Simulation summary

## Al3Co2Mn [P4/mmm, #123], neutral Mn-on-Co antisite, 24-atom supercell, elemental reference states
PET-OMat-S (machine-learned potential) results
energy of formation: 0.91 eV

## AuGeZr4 [P4/mcc, #124]
r²SCAN results
formation energy per atom: -0.59 eV atom⁻¹

## Ba2TeS4 [P21/m], Cl substituting for S (site 1 of 3), 1 in 16
DFT-LDA results
remark: doubtful: the moment doesn't fit the electron count, so bands are partly filled on this k-mesh
total magnetic moment per cell: 0.756 μ_B
largest on-site spin moment: 0.100 μ_B

## IGZO (InGaZnO4) [R3m, #160], Ga-site Mg, 1 out of 4
r2SCAN+rVV10 results
substitution energy: 0.24 eV

## CGeSi6 [R3m, #160], Ge-site P, 1 out of 4
GGA-PBEsol results
density of states within about 0.4 eV of the Fermi energy: 0.143 states/eV per atom

## InSbSe4 [P2/m, #10]
DFT-LDA results
density of states within about 0.4 eV of the Fermi energy: 0.491 states/eV per atom

## Co3Cu5 [R-3m, #166]
MEAM (force field) results
elastic tensor component C44: 50.27 GPa
VRH Poisson's ratio: 0.346
isotropic aggregate VP: 5.463 km s⁻¹
transverse elastic wave velocity in the polycrystal: 2.653 km s⁻¹
θD from the mean sound velocity: 391.6 K

## Ta5Ga3, (100) film, about 10 Å thick, with In for the outermost Ga
MGGAC results
density of states within about 0.2 eV of the Fermi energy: 0.694 states/eV per atom

## Cl7Nb3Te, two-dimensional structure
HSE results
remark: doubtful
E_vac − E_CBM: 4.38 eV

## BrClO2Sc2, two-dimensional structure
GGA-PBEsol results
remark: doubtful
E_vac − E_CBM: 4.09 eV

## Ge2Si3C3 [Pm], N substituting for C (site 1 of 3), 1 in 12
HSE results
substitution energy: 0.50 eV

## Pt5NiCu4 [P4/mmm], (110) surface, 5.8 Å film
GGA-PBEsol results
remark: doubtful
density of states within about 0.2 eV of the Fermi energy: 1.225 states/eV per atom